DFT results

Formula	Symmetry	Case	Method	Distance between B and its closest neighboring atom at the core [angstrom]	Löwdin charge on B at the dislocation core [e]	Distance r from the core center, most stable site [angstrom]	Excess Voronoi volume of the lowest-energy site, evaluated in the undecorated dislocation core [%]
W	Im-3m	interstitial B at the 1/2⟨111⟩ screw dislocation, Burgers vector 1/2⟨111⟩, line along ⟨111⟩, one defect per 8.2 Å of line	PBEsol	2.14	-0.86	1.3	2.8